{"compound": "(110)-oriented silicon in which every top surface atom carries one H atom", "system": "etch step (*Si)(*SiH)2Si• + ClF3(g) → (*Si)(*SiH)2SiF + ClF2(g) (the dangling bond taking F from ClF3), 1.25 nm² surface cell", "method": "r²SCAN+rVV10", "remark": "this method missed its lab check on barriers; no saddle was found; semilocal DFT tends to lower or remove radicals' barriers", "ΔE‡ relative to the initial state of the path [eV]": 0.00}
{"compound": "(111)-oriented germanium in which every top surface atom carries one H atom", "system": "etch step (*Ge)GeHCl2 → *GeCl + GeHCl(g) (GeHCl leaving), 1.25 nm² surface cell", "method": "HSE06-D3(BJ)//r²SCAN+rVV10 with a ωB97M-V cluster correction", "remark": "r2SCAN+rVV10 missed its lab check on barriers; a lower path may exist; the saddle may be that of another motion", "kinetic barrier [eV]": 1.42, "energy barrier for the reverse reaction, starting from an intermediate [eV]": 0.45, "ΔE_overall (maximum of later-state minus earlier-state energy, incl. desorption) [eV]": 1.65}
{"compound": "hydroxylated α-quartz SiO2(0001) surface with a geminal silanol density of 9.7 OH/nm²", "system": "etch step (*O)2SiF(OH) + HF(g) + NH3(g) → (*O)SiF2(OH) + *OH + NH3(g) (HF breaking the Si-O back bond, with NH3 as the proton's relay), 1.44 nm² surface cell", "method": "ωB97M-V//r²SCAN+rVV10", "remark": "r2SCAN+rVV10 missed its lab check on barriers", "activation barrier from the start of the path [eV]": 1.15, "saddle-point energy relative to the separated reactants [eV]": -0.04, "Ea,rev (from an intermediate) [eV]": 0.64, "max_(i<j) (Ej − Ei) along the reaction path, including desorption [eV]": 1.15}
{"compound": "2×1-reconstructed Si0.5Ge0.5(100) surface, one Cl per dimer atom", "system": "etch step (*Si)SiCl3 + H(g) → *Si• + SiHCl3(g) (H• breaking the last Si-Si back bond; once the site has reacted with 2 Cl2), one Si at the site starts with bonds of 2.05, 2.06 and 2.06 Å to Cl and 2.46 Å to another Si, simulation cell of 1.22 nm²", "method": "HSE06-D3(BJ)//r²SCAN+rVV10", "remark": "this method missed its lab check on barriers; includes the strain of a crowded layer; one random arrangement of the alloy; semilocal DFT tends to lower or remove radicals' barriers; the saddle covers only part of the step", "activation barrier relative to the adsorbed state [eV]": 0.37, "saddle-point energy relative to the separated reactants [eV]": 0.34, "transition-state energy relative to the adsorbed products [eV]": 3.73, "max_(i<j) (Ej − Ei) along the reaction path, including desorption [eV]": 0.39}
{"compound": "CuCl(110)", "system": "ligand transfer Cl* + Hacnac → acnac* + HCl (acnac = 4-iminopent-2-en-2-olate), which hands acnac to a top Cu atom (originally bonded to 3 Cl), 1.60 nm² surface cell", "method": "r²SCAN+rVV10", "remark": "this method missed its lab check on barriers; no saddle was found; other bonds change too; the product has a lower form; the whole slab distorted, so it may not be the real surface", "activation barrier relative to the adsorbed state [eV]": 2.57}
{"compound": "(0001) face of β-Si3N4 bearing 6.0 NH2 and 6.0 NH per 100 Å²", "system": "reaction N-H* + N-Zr(NMe2)3* → (N)2Zr(NMe2)2* + HNMe2 (later ligand exchange; following N-H* + Zr(NMe2)4 → N-Zr(NMe2)3* + HNMe2; the grafted Zr is bonded to one NH and one NH2 of the surface), 1.50 nm² supercell", "method": "r²SCAN+rVV10", "remark": "this method missed its lab check on barriers; may be largely strain", "barrier height ΔE‡ [eV]": 0.65, "reverse energy barrier from the product state before desorption [eV]": 0.66, "effective activation barrier E_eff (maximum height of any state above any preceding state, desorption included) [eV]": 0.74}
{"compound": "H12Si108 model of a-Si:H with 10% H", "system": "reaction Si-H + NH3 → Si-NH2 + H2 of one molecule with one Si-H bond, for the bond with the lowest-energy transition state found", "method": "rev-vdW-DF2 on r²SCAN+rVV10 geometries", "remark": "barely checked against measurements; a learned potential made the glass; probably about 0.2 eV too low, to judge by coupled cluster on molecules", "ΔE‡ relative to the molecule's lowest minimum beside the bond [eV]": 0.55}
{"compound": "α-Al2O3(0001), hydroxylated, 15.3 bridging OH groups/nm²", "system": "reaction O-H* + Ni(acac)2 → O-Ni(acac)* + Hacac (first ligand exchange), 1.37 nm² surface cell", "method": "HSE06-D3(BJ)//r²SCAN+rVV10", "remark": "r2SCAN+rVV10 missed its lab check on barriers; a spin crossing wasn't calculated; a structure isn't fully relaxed", "activation barrier relative to the adsorbed state [eV]": 0.83, "ΔE‡_overall, largest rise from any state to a subsequent one, desorption step included [eV]": 1.60}
{"compound": "otherwise unpassivated GaN(10-10) surface", "system": "reaction Cl* + H* → HCl(g) (recombinative desorption) at two top atoms that face each other across a trough (Ga-Cl and N-H), 1.32 nm² surface cell", "method": "RPBE//r²SCAN+rVV10", "remark": "r2SCAN+rVV10 missed its lab check on barriers; no saddle was found", "forward reaction barrier, Ea,fwd [eV]": 2.23}
{"compound": "α-AlF3, (11-20) surface", "system": "ligand transfer F* + Hacac → acac* + HF, which hands acac to a top Al atom (originally bonded to 5 F), 1.39 nm² surface cell", "method": "r²SCAN+rVV10", "remark": "this method missed its lab check on barriers; a lower path may exist; the saddle may be that of another motion", "activation barrier relative to the adsorbed state [eV]": 0.90, "saddle-point energy relative to the separated reactants [eV]": -1.58, "transition-state energy relative to the adsorbed products [eV]": 0.95}
{"compound": "bare zinc-blende ZnS(110)", "system": "etch step CH2F2(g) → CH2F (on 1 S) + F (on 1 Zn) (CH2F2 breaking its C-F bond), 1.22 nm² surface cell", "method": "HSE06-D3(BJ)//r²SCAN+rVV10", "remark": "not checked against measurements", "activation barrier relative to the adsorbed state [eV]": 1.50, "saddle-point energy relative to the separated reactants [eV]": 1.15, "reverse barrier [eV]": 1.01, "overall barrier (largest rise from any state to a later one) [eV]": 1.50}